Calculated properties

rev-vdW-DF2 gives the reaction RhO(EtCp)* → Rh(EtCp)* + O* on Rh(211) (remark: the barrier may be far too high, as the path may not begin at the reactant's lowest pose) a length of the breaking Rh-O bond in the transition state of 2.38 Å, a rigid-slab imaginary frequency at the first-order saddle point, given as a positive number of 156 cm^-1, a q_Bader(ads) at the TS of -0.69 e and a zero-point energy contribution to the forward activation barrier of 0.00 eV.